Calculated properties

Task: estimate the r²SCAN+rVV10 result for MnSbSe$_2$Cl [C2/m].
Answer: average Bader volume of Mn 12.1 Å3, average Bader volume of Sb 24.1 Å3, average Bader volume of Se 28.2 Å3 and average Bader volume of Cl 30.4 Å3

Task: estimate the r²SCAN+rVV10 result for CaI$_{12}$La$_{6}$Os [R$\bar{3}$].
Answer: average Bader volume of Ca 14.5 Å3, average Bader volume of La 24.3 Å3, average Bader volume of Os 38.9 Å3 and average Bader volume of I 51.7 Å3

Task: estimate the r²SCAN result for Y2Zn4GaAl3 [P-4m2].
Answer: average Bader volume of Y 16.8 Å3, average Bader volume of Zn 22.1 Å3, average Bader volume of Ga 19.9 Å3 and average Bader volume of Al 13.3 Å3

Task: estimate the r²SCAN+rVV10 result for Tl$_2$GeIBrCl$_2$ [I4mm].
Answer: average Bader volume of Tl 32.5 Å3, average Bader volume of Ge 15.6 Å3, average Bader volume of I 49.0 Å3, average Bader volume of Br 40.2 Å3 and average Bader volume of Cl 26.9 Å3